DFT results

Within PBE, Mg2Zr6Pt (I4/mmm) is found to have an E$_{form}$ of -0.22 eV/atom.